Simulation summary

r²SCAN with HSE06's shift run on amorphous SiLiBOx (Si:Li:B = 69:24:7) (remark: a learned potential made the glass) finished: computed Tauc gap = 7.143 eV, index of refraction (n) for 633 nm light = 1.478
r²SCAN with HSE06's shift run on amorphous hafnium silicon zirconium oxide (Si/(Hf+Si+Zr) = 0.17, Zr/(Hf+Si+Zr) = 0.08) (remark: a learned potential made the glass) finished: computed Tauc gap = 5.597 eV, index of refraction (n) for 633 nm light = 2.016
r²SCAN+rVV10 run on amorphous indium silicon oxide (Si/(In+Si) = 0.08) (remark: a learned potential made the glass) finished: density = 6.53 g/cm3
HSE06 run on amorphous ZrO (atomic ratio Zr:O = 33.3:66.7), Sn_Zr center (remark: this method failed its lab check; a learned potential made the glass; the carrier often lies away from the defect) finished: standard deviation of the (+1/0) charge transition level above the VBM across sites = 0.17 eV
r²SCAN+rVV10 run on amorphous TaAlBaOx (Ta:Al:Ba = 62:27:11) (remark: a learned potential made the glass) finished: Cahill-Pohl minimum thermal conductivity at 300 K = 0.77 W/m-K, Cahill-Pohl lower limit to the thermal conductivity at high T = 0.84 W/m-K, compressional wave velocity = 4.22 km s⁻¹, transverse elastic wave velocity = 2.25 km s⁻¹
r²SCAN+rVV10 run on amorphous Ge–As–Se (7 at.% Ge, 31 at.% As and 62 at.% Se) (remark: a learned potential made the glass) finished: density = 4.29 g/cm3
r²SCAN+rVV10 run on amorphous Zn61In33W6 oxide (remark: a learned potential made the glass; this method failed its lab check; its conductivities tend to be low) finished: κ at 300 K in the Allen-Feldman model = 0.743 W/m-K, thermal diffusivity α at 300 K = 0.286 mm²/s
r²SCAN+rVV10 run on amorphous HfNbBiOx (Hf:Nb:Bi = 69:25:6) (remark: a learned potential made the glass) finished: Cahill-Pohl minimum thermal conductivity at 300 K = 0.85 W/m-K, Cahill-Pohl lower limit to the thermal conductivity at high T = 0.93 W/m-K, compressional wave velocity = 4.52 km s⁻¹, transverse elastic wave velocity = 2.39 km s⁻¹
r2SCAN run on amorphous Ni–Mg–Si (69 at.% Ni, 12 at.% Mg and 19 at.% Si) (remark: a learned potential made the glass) finished: specific heat capacity in the harmonic approximation at 100 K = 0.254 J/g·K, specific heat capacity in the harmonic approximation at 150 K = 0.353 J/g·K, specific heat capacity in the harmonic approximation at 200 K = 0.408 J/g·K, specific heat capacity in the harmonic approximation at 250 K = 0.440 J/g·K, specific heat capacity in the harmonic approximation at 300 K = 0.460 J/g·K, specific heat capacity in the harmonic approximation at 400 K = 0.481 J/g·K
r²SCAN+rVV10 run on amorphous Ge–Se (28 at.% Ge and 72 at.% Se) (remark: a learned potential made the glass; this method failed its lab check; its conductivities tend to be low) finished: κ at 300 K in the Allen-Feldman model = 0.147 W/m-K, thermal diffusivity α at 300 K = 0.115 mm²/s
r²SCAN+rVV10 run on amorphous Ge–Se–S (43 at.% Ge, 40 at.% Se and 17 at.% S) (remark: a learned potential made the glass) finished: average Ge Born effective charge Z* = 2.26 e, average S Born effective charge Z* = -1.94 e, average Se Born effective charge Z* = -1.61 e
r2SCAN run on amorphous Ge–Se–S (20 at.% Ge, 71 at.% Se and 9 at.% S) (remark: a learned potential made the glass) finished: static relative permittivity = 7.494
r²SCAN+rVV10 run on amorphous hafnium magnesium oxide (Mg/(Hf+Mg) = 0.22) (remark: a learned potential made the glass) finished: high-frequency dielectric constant ε_∞ = 4.15, static relative permittivity = 18.1
r²SCAN with HSE06's shift run on amorphous Hf86Al14 oxynitride with 49% N (remark: a learned potential made the glass) finished: computed Tauc gap = 3.371 eV, index of refraction (n) for 633 nm light = 2.418
r²SCAN+rVV10 run on amorphous Si:H (33 at.% H, density 2.074 g/cm³) (remark: a learned potential made the glass) finished: high-frequency dielectric constant ε_∞ = 11.0, static relative permittivity = 12.4
r²SCAN+rVV10 run on amorphous Si52La35Al13 oxide (remark: a learned potential made the glass; this method failed its lab check; its conductivities tend to be low) finished: κ_AF(600 K) = 0.779 W/m-K